Computed values

PBE0-D3(BJ)//ωB97X-D3(BJ) run on ligand redistribution RhF6(g) + SiH2I2(g) → RhF5I(g) + SiH2FI(g) (remark: not checked against measurements; DFT didn't confirm the whole path) finished: transition-state enthalpy at 298 K (relative to the separated reactants, quartet path, step 2 of 2) = -158.5 kJ/mol
r²SCAN-D4//ωB97X-D3(BJ) run on gas-phase protolysis MoCp2Cl2 + HI → MoCpCl2I + CpH (remark: the same calculation in ωB97M-V missed its lab check on activation energies) finished: transition-state enthalpy at 298 K (relative to the separated reactants, triplet path, step 2 of 2) = 112.3 kJ/mol
PW6B95-D3(BJ)//ωB97X-D3(BJ) run on gas-phase conversion of RuCl2(CO)3 to Ru(NH2NH)Cl(CO)3 via protonolysis by N2H4 with release of HCl (remark: the same calculation in ωB97M-V missed its lab check on activation energies) finished: transition-state enthalpy at 298 K (relative to the separated reactants, singlet path, step 1 of 2) = -30.5 kJ/mol
r²SCAN-D4//ωB97X-D3(BJ) run on the gas-phase oxidative addition TaHCp2 + N2H4 → TaH(NH2)2Cp2 (remark: the same calculation in ωB97M-V missed its lab check on activation energies; strong spin-orbit coupling is left out) finished: transition-state enthalpy at 298 K (relative to the separated reactants, triplet path, step 2 of 2) = 107.7 kJ/mol
PBE0-D3(BJ)//ωB97X-D3(BJ) run on gas-phase silylation Rh(hfac)(CO)2 + SiH2Cl2 → Rh(SiHCl2)(CO)2 + Hhfac, Hhfac: hexafluoroacetylacetone (enol), hfac: hexafluoroacetylacetonate (remark: not checked against measurements) finished: transition-state enthalpy at 298 K (relative to the separated reactants, singlet path, step 2 of 2) = 86.3 kJ/mol
CCSD(T)//ωB97X-D3(BJ) run on gas-phase ligand exchange via proton transfer PtCl2(CO)2 + CH3C(O)OH → Pt(CH3C(O)O)Cl(CO)2 + HCl (remark: the same calculation in ωB97M-V missed its lab check on activation energies; its basis overbinds saddles with such heavy atoms, so the barrier is probably too low) finished: transition-state enthalpy at 298 K (relative to the separated reactants, singlet path, step 2 of 2) = 18.8 kJ/mol
PBE0-D3(BJ)//ωB97X-D3(BJ) run on bimolecular gas-phase O-transfer step from Ir(CH2CHCH2)(CO)2 + N2O to IrO(CH2CHCH2)(CO)2 + N2 (remark: the same calculation in ωB97M-V missed its lab check on activation energies; a far lower saddle may exist) finished: transition-state enthalpy at 298 K (relative to the separated reactants, singlet path, step 2 of 2) = 194.5 kJ/mol
r²SCAN-D4//ωB97X-D3(BJ) run on gas-phase ligand exchange Ir(CH2CHCHCH2)Cp + Al(CH3)3 → Ir(CH2CHCHCH2)(CH3) + Al(CH3)2Cp (remark: not checked against measurements) finished: transition-state enthalpy at 298 K (relative to the separated reactants, singlet path, step 2 of 2) = 59.8 kJ/mol